Calculated properties

Formula, Symmetry, System, Theory, Remark, Result
α-GaBr2, Pnna, "(001) surface, 5.0 Å film", SOGGA, doubtful: it includes the strain energy of another functional's geometry, γ_surf 0.03 J/m^2
W4Ru3Co, Fmmm, -, LDA, -, "near-Fermi-level density of states (DOS, window half-width ≈ 0.4 eV) 0.905 states/eV per atom"
KUF₆, #148, -, PBEsol, -, unit cell dimension a 7.652 Å; lattice parameter c 7.963 Å; density 4.826 g/cm^3; average nearest-neighbor distance 2.172 Å; smallest interatomic separation 2.073 Å
Tl₂PbZrS₄, #15, "bromine substituting for sulfur (1-fold site), 6.25% Br", PBEsol, -, calculated width of the largest electronic gap close to EF 0.766 eV; calculated energy gap between occupied and unoccupied states 0.000 eV
(0001) Pd₂Ag₇ surface, #162, 13.9 Å film, HSE06, -, calculated E_gap 0.00 eV
MgZrTiO₅, #36, "antimony substituting for titanium, 1 in 6", PBEsol, -, net μ_spin per cell 1 Bohr magnetons; largest local spin magnetic moment μ_spin 0.159 Bohr magnetons
(010) MgHg₄Te₅ surface, #160, 4.6 Å film, AM05, -, E_vac − E_CBM 3.32 eV
YPt₃Ni₂, #191, "iron substituting for nickel, 1 in 12", PBEsol, -, "near-Fermi-level density of states (DOS, window half-width ≈ 0.4 eV) 0.880 states/eV per atom; near-EF spin polarization -3.60 %; net μ_spin per cell 2.816 Bohr magnetons; largest local spin magnetic moment μ_spin 2.742 Bohr magnetons"
CaSc4NiO8, R3m, "neutral Ca vacancy, 56-atom cell", r²SCAN, -, net μ_spin per cell 6 Bohr magnetons; largest local spin magnetic moment μ_spin 1.651 Bohr magnetons
RhPd5, P4/mmm, "(110) surface, 5.8 Å film", PET-MAD-S 1.6 (machine-learned potential), -, γ_surf 1.90 J/m^2
(010) Rb₂HOBr surface, #11, 11.0 Å film, HSE06, -, calculated E_gap 4.30 eV
(112̄0) BaPdZnAl surface, #160, 6.5 Å film, LDA, -, E_vac − EF 2.64 eV
Y₂Ru₃CoSi₄, #115, "iridium substituting for cobalt, 1 in 4", vdW-DF2, doubtful: it includes the strain energy of another functional's geometry, substitution energy E_sub -1.02 eV
Rb₃Ag₃SbSe₈, #1, close pair, PBEsol, doubtful: the reference from which the result counts may be unsound, pairwise interaction energy ΔE_int (positive = repulsive) 0.217 eV
(110) VRuRhZn surface, #216, 8.4 Å film, PBEsol, -, E_vac − EF 4.81 eV
AlBP₂, #31, -, PBEsol, -, calculated width of the largest electronic gap close to EF 0.372 eV; calculated energy gap between occupied and unoccupied states 0.372 eV
(100) Pt₄Si surface, #129, 7.9 Å film, r²SCAN, -, average nearest-neighbor distance 2.465 Å; distance between the top and bottom atomic planes of the slab 5.993 Å; smallest interatomic separation 2.358 Å
Ti2Fe, I4/mmm, "(110) surface, 10.4 Å film", HSE06, doubtful: it includes the strain energy of another functional's geometry, γ_surf 2.32 J/m^2
La5Ge2Te, Fmmm, "Bi substituting for Ge (site 2 of 2), 1 in 8", LDA, doubtful: it includes the strain energy of another functional's geometry, substitution energy E_sub -0.02 eV
LaAu₆, #15, "neutral lanthanum-on-gold antisite defect (site 2 of 3), 28-atom cell, Au-rich", MACE-MPA-0 (machine-learned potential), -, formation enthalpy 2.15 eV
Ni₆In₂BiSb, #187, "neutral nickel monovacancy (next to 2 In, 6 Ni and 3 Sb), 30-atom cell", HSE06, -, "near-Fermi-level density of states (DOS, window half-width ≈ 0.4 eV) 0.396 states/eV per atom"
BaZrPd2Sb2, P-3m1, -, optPBE-vdW, doubtful: it includes the strain energy of another functional's geometry, ΔHf -0.86 eV per atom
(0001) Pd₃Ni surface, #194, 8.8 Å film, PBEsol, -, E_vac − EF 5.28 eV
CoPdPt2Cu10, Pm, -, LDA, -, "near-Fermi-level density of states (DOS, window half-width ≈ 0.4 eV) 0.492 states/eV per atom; near-EF spin polarization -30.01 %; largest local spin magnetic moment μ_spin 1.476 Bohr magnetons"
TiHf₂TaSe₈, #12, -, rev-vdW-DF2, -, volume 23.2 A^3/atom
(100) Ir₅Pt surface, #65, 7.7 Å film, PBEsol, doubtful, "near-Fermi-level density of states (DOS, window half-width ≈ 0.2 eV) 1.371 states/eV per atom"
RuRh₆Pd, #123, "neutral rhodium-on-palladium antisite defect, 32-atom cell, from the pure elements", PBEsol, -, formation enthalpy -0.15 eV
(110) Ta₅Mo surface, #123, 4.6 Å film, r²SCAN+SOC, doubtful: it includes the strain energy of another functional's geometry, γ_surf 2.70 J/m^2
Ni₄Cu₄Zn, #139, -, r²SCAN+SOC, -, "near-Fermi-level density of states (DOS, window half-width ≈ 0.4 eV) 0.932 states/eV per atom"
Ca2PdCuAl4, Amm2, "(010) surface, 6.2 Å film", r²SCAN, -, γ_surf 1.33 J/m^2
BaPt₄Al₄, #87, -, BEEF-vdW, -, "near-Fermi-level density of states (DOS, window half-width ≈ 0.2 eV) 0.361 states/eV per atom"
Cd2Hg3Zn3S8, P-4, "Al substituting for Zn (site 1 of 2), 1 in 6", PBEsol, -, substitution energy E_sub -0.19 eV